First-principles data

| compound | system | functional | remark | ¹¹⁵In quadrupole coupling C_Q (eQV_zz/h) [MHz] |
|---|---|---|---|---|
| low-density a-InGaZnO4 (ρ = 4.75 g/cm³) | In atom (bonded to 5 O; to 6 O without the defect; 2.23 Å from the defect) at an O vacancy (charge +2; the missing O was bonded to 3 In; nearest metals In at 2.2 Å, In at 2.3 Å, In at 2.6 Å, Ga at 3.3 Å and Zn at 3.7 Å) | LAK on r2SCAN geometries | such values missed their lab check, which had only other elements; a learned potential made the glass; includes a lasting rearrangement of the glass | 291 |